Within DFT-HSE06, AlVO3 (R-3) is found to have a computed band gap of 3.02 eV.
Nb3LaO6 (No. 189) was studied in DFT-r2SCAN, where its volume equals 13.6 Å³/atom.
Within DFT-r2SCAN, Sc2LaS4 (No. 63) is found to have a density of 3.98 g/cm³, an energy above competing phases of 3 meV/atom, a cohesive energy of 5.71 eV/atom and a states at Fermi level of 0.33 per eV per atom.
Pd2Ca2Ge (No. 64) was studied in r2SCAN+rVV10, where its bulk modulus equals 77 GPa.
Within DFT-HSE06, Al4Si4C7 (R-3m) is found to have a computed least direct gap of 2.38 eV.
Within DFT-r2SCAN, stishovite (SiO2) (P42/mnm) is found to have a density of 4.27 g/cm³, an energy above competing phases of 147 meV/atom and a cohesive energy of 6.30 eV/atom. In the lab, it shows a density of 4.29 g/cm³ (stishovite (rutile structure), 298 K) and a cohesive energy of 1809.7 kJ/mol (stishovite, 298 K, enthalpy of atomisation from thermochemical data).
The (012) face of Ag2Tb5Sb (No. 33) was studied in r2SCAN+rVV10, where its surface energy equals 1.28 J/m2.
Within DFT-r2SCAN, HfTh2C2Se2 (No. 139) is found to have a net magnetic moment of 0.00 μB/atom.
Within DFT-r2SCAN, W4V8Hf7PtO48 (No. 1) is found to have a net magnetic moment of 0.00 μB/atom.
Within DFT-PBEsol, ZnS (No. 181) is found to have a binding energy of a hydrogen-like donor of 9.8 meV, an orbital radius of a hydrogen-like donor of 49.5 Å and a static permittivity that screens a point charge of 14.8.
Within r2SCAN+rVV10, Ta49As6Se17 (Pm) is found to have a volume of 18.4 Å³/atom.
Within DFT-r2SCAN, Ca3MgCdO5 (Cm) is found to have a shear modulus of 77 GPa and a Young's modulus of 192 GPa.
The (403) face of Ir8Sc7K15O30 (No. 12) was studied in DFT-r2SCAN (remark: may be polar), where its surface energy equals 0.92 J/m2.
The (021) face of Mg5O4Te (No. 5) was studied in DFT-r2SCAN (remark: perhaps lowered by a distortion), where its surface energy equals 0.39 J/m2.
Within DFT-r2SCAN, the (0001) face of Hf6N7 (No. 164) (slab: large) is found to have an adsorption energy of F by r2SCAN of -1.22 eV.
Within DFT-r2SCAN, Ni21B20 (C2/m) is found to have a density of 7.15 g/cm³, an energy above competing phases of 71 meV/atom, a cohesive energy of 5.59 eV/atom and a states at Fermi level of 0.33 per eV per atom.
Ru2ThSi2 (No. 139) (elements: metals) was studied in DFT-r2SCAN, where its energy of the cheapest swap of two unlike atoms equals 3.82 eV.
Within DFT-r2SCAN, Pd9Mn2I (No. 115) is found to have a density of 9.87 g/cm³, an energy above competing phases of 51 meV/atom, a cohesive energy of 3.97 eV/atom and a states at Fermi level of 0.84 per eV per atom.
Within DFT-r2SCAN, PtRu (No. 166) is found to have a formation energy of -0.01 eV/atom.
Within DFT-HSE06, SnZr2O5 (No. 45) is found to have a formation energy of -2.98 eV/atom.
Within DFT-r2SCAN, the (10-14) face of MgGeO3 ilmenite is found to have a surface energy of 1.39 J/m2.
The (11-28) face of BeTiSi (No. 194) was studied in DFT-r2SCAN, where its work function equals 4.45 eV.
WTaCsN4 (No. 166) was studied in r2SCAN+rVV10, where its bulk modulus equals 50 GPa.
Ir5TiGa4O20 (No. 65) was studied in DFT-r2SCAN, where its computed band gap equals 0.00 eV.
WZn2CaN4 (No. 61) was studied in DFT-r2SCAN, where its formation energy equals -0.67 eV/atom.
Within DFT-HSE06, ReLiO2F4 (No. 113) is found to have a computed band gap of 5.01 eV.
Within DFT-r2SCAN, GaMn2C MAX phase is found to have a bulk modulus of 165 GPa.
The (112) face of paramelaconite (Cu4O3) was studied in r2SCAN+U+rVV10, where its ionization energy equals 5.81 eV.
Rb2GdScO4 (Pc) was studied in DFT-r2SCAN, where its shear modulus equals 15 GPa and its Young's modulus equals 40 GPa.
GaInLi2Si2Te2Se6 (No. 1) was studied in DFT-HSE06, where its computed band gap equals 2.69 eV.
Within r2SCAN+rVV10, AlPtCu2 (No. 119) is found to have a formation energy of -0.50 eV/atom.
Within DFT-PBEsol, NbSr3LiO6 (No. 167) is found to have a volume of 13.8 Å³/atom.